1. pristine (111) facet of Ni, ordered monolayer of the phosphonic acid C7H9O3P (R-PO(OH)2 → RPO3H* + ½ H2, R = benzyl), grafting density 4.81 molecules/nm², 2 per simulation cell: BEEF-vdW on rev-vdW-DF2 geometries (remark: not checked against measurements; uncertain by about 0.2 μB) change in the ferromagnetic slab's spin moment on coating 0.2 μB per molecule